First-principles data

ordered PbGe0.5Si2.5 (P3m1) | LDA | average DOS within approximately ±0.2 eV of the Fermi level 0.171 states/eV per atom